- Li3MnAsO6 in C2: HSE06 hybrid DFT magnitude of the largest Mn magnetic moment within atomic spheres 2.63 μ_B
- Ba2BiAlS5 in Pnma, orthorhombic: r²SCAN+rVV10 average volume per atom 26.8 Å³ per atom
- Hf3Ti3NiSb2 in P-62m, hexagonal: r2SCAN meta-GGA mass per unit volume 9.53 g cm⁻³
- Ca2SnS3 in P-3m1: r²SCAN shifted to the HSE06 gap refractive index for 589 nm light polarised normal to the c axis 2.80, RI at 589 nm (along c) 2.85
- PdPtAuTe4 in Imma: r²SCAN+rVV10 electric field gradient V_zz at Pd -3.01 ×10²¹ V/m², EFG asymmetry parameter η at the Pd site 0.22, magnitude of the Pd quadrupole coupling constant 48.0 MHz, position of the highest-frequency peak in the palladium NQR spectrum 14.3 MHz
- Sr2Pb3 in P4/mbm: r2SCAN meta-GGA electric field gradient V_zz at Sr 3.38 ×10²¹ V/m², EFG asymmetry parameter η at the Sr site 0.56, magnitude of the Sr quadrupole coupling constant 25.0 MHz, position of the highest-frequency peak in the strontium NQR spectrum 4.05 MHz
- TiVS3 in P21/m, monoclinic: r2SCAN meta-GGA elastic modulus c11 111 GPa, elastic modulus c12 32.0 GPa, elastic modulus c13 41.3 GPa, elastic modulus c22 155 GPa, elastic modulus c23 40.4 GPa, elastic modulus c33 129 GPa
- YSc2Ga4 in I4/mmm, tetragonal: r2SCAN meta-GGA density of states at the Fermi level 0.65 per eV per atom